Computed values

compound, space group, functional, remark, mixing energy relative to Zn2SeTe and Mg2SeTe in the I-42d structure [meV per atom]
Mg3ZnSe2Te2, "C2, monoclinic", HSE06, doubtful: it includes the strain energy of another functional's geometry, 7.152